Simulation summary

r²SCAN+rVV10 predicts that a free-standing (1̄11) slab of monoclinic (P21/c) HfO₂ with 6 cation layers (bare, doped with 2 Nd for Hf and 1 O vacancy per 44 Å² cell, dopants in the outermost cation layer) (remark: not checked against measurements) has a solution energy (taking up hexagonal Nd2O3 and giving off monoclinic HfO2) of -0.501 eV per Nd and a change on doping in the vacuum-level step (face near the dopants minus far face) of -1.41 eV.